Calculated properties

With ωB97X-D3(BJ), we obtain for gaseous ZrS2⁻ (doublet, anion of: zirconium disulfide) a zero-point energy of 0.070 eV.
With HISS, we obtain for the chlorine-on-oxygen substitutional defect in InGaZnO4 (amorphous, low density, 5.24 g/cm³) (mean over sites, Fermi level at the conduction band minimum, against ½Cl2 and ½O2) (remark: a learned potential made the glass; not checked against measurements) a formation energy (charge +1) of 2.02 eV.
Calculations on hydroxylated rutile SnO2(110), with 4.7 terminal OH and 4.7 bridging OH per nm², after replacing 9.3 OH per nm² by Cl (1.29 nm² cell) with RPBE//r2SCAN+rVV10 (remark: sensitive to the slab's thickness) yield a shift of the vacuum level from the unmodified surface (against the potential deep in the slab) of 1.14 eV.
Calculations on the coherent twin boundary on (111) in Ru (Fm-3m) (under 2% compressive biaxial strain in the plane) with PBEsol on r2SCAN geometries (remark: not checked against measurements) yield a fault energy of -165 mJ/m².
With DFT-r2SCAN, we obtain for H interstitial in amorphous In-Ga-O (In:Ga = 1:2) (mean over O sites bonded to 2 Ga) (remark: a learned potential made the glass; not checked against measurements) an energy relative to the average O site (charge +1) of -0.52 eV.
Calculations on an In atom (bonded to 6 O at 2.07 to 2.38 Å) in amorphous In-Ga-Zn oxide (In:Ga:Zn = 1:1:2) (defect-free, quenched sample 6) with LAK on r2SCAN geometries (remark: such values missed their lab check, which had only other elements; a learned potential made the glass) yield a quadrupole coupling C_Q of ¹¹⁵In of -264 MHz.
With r2SCAN+rVV10, we obtain for La-doped layered hexagonal GaN (16.7% of cation sites, layers held flat) (clamped to the wurtzite phase's (0001) plane at -3% biaxial strain, one quasi-random Ga40La8N48 cell) (remark: not checked against measurements) an energy relative to the wurtzite film of 434.1 meV per formula unit.
With r2SCAN with semicore states, we obtain for an O atom (bonded to 1 Ga and 2 Zn at 1.83 to 1.95 Å) in a-In–Ga–Zn–O with cation ratio In:Ga:Zn = 1:3:6 (defect-free, quenched sample 3) (remark: such values missed their lab check; a learned potential made the glass) a quadrupole coupling C_Q of ¹⁷O of 4.61 MHz.
Calculations on the (401) facet of AlRu (Pm-3m) (unreconstructed, vicinal to Al-ended (100), lowest-energy edge termination in PBEsol at midway chemical potentials, whose least coordinated atom is Al with 6 neighbours, with 0.5 more Al atoms per period than the crystal and its terraces would have) with LDA on rescaled PBEsol geometries (remark: not checked against measurements) yield a surface energy (chemical potentials midway between the pure elements' limits) of 1.77 J/m².
Calculations on wurtzite Ga0.75Sc0.25N with La on 16.7% of the cation sites (stress-free, one quasi-random Ga28Sc12La8N48 cell) with r2SCAN+rVV10 yield a mean Bader charge of Ga of 1.60 e, a mean Bader charge of La of 1.83 e, a mean Bader charge of Sc of 1.89 e and a mean Bader charge of N of -1.71 e.
Calculations on an O atom (bonded to 2 In and 1 Zn; 3.90 Å from the defect) at an O vacancy (charge 0; the missing O was bonded to 2 In, 1 Ga and 1 Zn; nearest metals Ga at 1.7 Å, In at 2.0 Å, In at 2.2 Å, Zn at 2.2 Å and Zn at 3.1 Å) in amorphous In-Ga-Zn oxide (In:Ga:Zn = 2:1:1) with LAK on r2SCAN geometries (remark: such values missed their lab check; a learned potential made the glass; it may ionize in a larger cell) yield a quadrupole coupling C_Q of ¹⁷O of 5.04 MHz.
Calculations on the polar Pca2₁ phase of Hf0.5Zr0.5O2 with 3.12 cat.% Ti (stress-free, one quasi-random Zr16Hf15TiO64 cell) with DFT-HSE06 (remark: not checked against measurements) yield a calculated band gap (counting any defect levels) of 4.80 eV.